Computed values

| formula | space group | system | experimental value | theory | remark | work function [eV] |
|---|---|---|---|---|---|---|
| CoNi₂Si₆ | P3̄m1, trigonal | (112̄0) surface, 7.6 Å film | - | DFT-PBE | - | 4.73 |
| half-Heusler NbRuSb | - | (110) surface, 10.9 Å film | - | SCAN | - | 4.20 |
| NiAs-type RhBi | P63/mmc | (10-10) surface, 14.5 Å film | - | PW91 | - | 4.31 |
| In | P6₃/mmc, hexagonal | (0001) surface, 5.5 Å film | In (tetragonal, I4/mmm): work function 4.12 eV | r²SCAN+rVV10 | - | 4.17 |
| L12 TiPd3 | Pm-3m | (111) surface, 6.7 Å film | - | DFT-PBE | - | 4.89 |
| TiSi | Cmmm | (010) surface, 12.4 Å film | - | DFT-PBE | - | 3.32 |
| Bi₂Sb₂SeTe₅ | - | Sn_Sb (next to 1 Se and 5 Te) in a sheet, 1 in 4 | - | DFT-PBE | doubtful | 4.71 |
| MoSSe | P6₃mc, hexagonal | isolated sheet, 5 layers | - | PBE+D3(BJ) | doubtful | 3.59 |